Simulation summary

When the (100) surface of Sr2CoGe2O7 [P-421m] (ending in O over Sr) is calculated with r2SCAN+U, the calculated gap at face is 2.62 eV.